a C dangling bond (backed by three Si) near the interface of SiO2 on the polar faces of 4H-SiC, 0.8 Å into the 4H-SiC from interface 2, the C face, (000-1), of 4H-SiC against SiO2, total charge 0, reaction: C• + H2 → C-H + H
functional: hybrid DFT (HSE06)
remark: one path at one site in one model; this method missed its lab check
energy barrier from the initial state to the transition state: 0.15 eV

oxygen atom at a regular site near the amorphous SiO2/amorphous InGaZnO4 interface, structural model 2, 2.1 Å into the amorphous InGaZnO4 from interface 2, total charge +1, reaction: O-H → H on another O, sought towards the channel's middle
functional: DFT (r2SCAN)
remark: one path at one site in one model; an end point may not be fully relaxed; the reactants have a lower arrangement; not checked against measurements
energy barrier from the initial state to the transition state: 0.62 eV
ΔE_rxn: -0.97 eV

near-interface Si dangling bond (back bonds: 2 Si, 1 O) in SiO2 on Si(001), 1.2 Å into the Si from interface 1, total charge 0, reaction: Si-H → H in one of that atom's back bonds
functional: hybrid DFT (HSE06)
remark: one path at one site in one model; this method missed its lab check
energy barrier from the initial state to the transition state: 2.09 eV
reverse energy barrier: 0.12 eV
ΔE_rxn: 1.97 eV

DB_Si (Ge2O back-bond configuration) near the Si0.75Ge0.25(001)/SiO2/HfO2 interface (Si0.75Ge0.25 at the in-plane lattice constant of Si), 0.4 Å into the Si0.75Ge0.25 from interface 4, the lower (001) face of Si0.75Ge0.25 against SiO2, total charge 0, reaction: Si-H → H in one of that atom's back bonds
functional: HISS
remark: one path at one site in one model; the same calculation in HSE06 missed its lab check
energy barrier from the initial state to the transition state: 2.22 eV
reverse energy barrier: 0.20 eV
ΔE_rxn: 2.02 eV

near-interface Si dangling bond (back bonds: 2 Si, 1 O) in Al2O3 on Si(001), 0.6 Å into the Si from interface 1, the upper (001) face of Si against Al2O3, total charge 0, reaction: Si-H + H2O → Si-OH + H2
functional: r2SCAN+rVV10
remark: one path at one site in one model; not checked against measurements
energy barrier from the initial state to the transition state: 1.32 eV
reverse energy barrier: 1.28 eV
ΔE_rxn: 0.04 eV

Si2N2O on a Si(001) substrate, Si dangling bond (backed by three Si, a centre of the Pb family) near the interface, 0.8 Å into the Si from interface 1, total charge 0, reaction: Si-H → bare Si + H in a nearby bond
functional: hybrid DFT (HSE06)
remark: one path at one site in one model; this method missed its lab check
energy barrier from the initial state to the transition state: 2.70 eV
reverse energy barrier: 0.88 eV
ΔE_rxn: 1.81 eV

SiO2 on Si0.75Ge0.25(110) strained to Si, Si dangling bond (backed by three Si, a centre of the Pb family) near the interface, 0.9 Å into the Si0.75Ge0.25 from interface 1, total charge 0, reaction: Si• + HCl → Si-Cl + H
functional: hybrid DFT (HSE06)
remark: one path at one site in one model; the released atom ends up bonded, not free; not checked against measurements
energy barrier from the initial state to the transition state: 0.27 eV

•Si≡N3 defect near the interface of Si3N4 on polar-face GaN, 5.1 Å into the amorphous Si3N4 from interface 2, the N face, (000-1), of GaN against Si3N4, total charge 0, reaction: Si• + NH3 → Si-NH2 + H
functional: r2SCAN+rVV10
remark: one path at one site in one model; the bonds that change differ from those named; the released atom ends up bonded, not free; a carrier stays in the bands, so the reacting atoms have another charge; not checked against measurements
energy barrier from the initial state to the transition state: 0.73 eV
reverse energy barrier: 0.70 eV
ΔE_rxn: 0.02 eV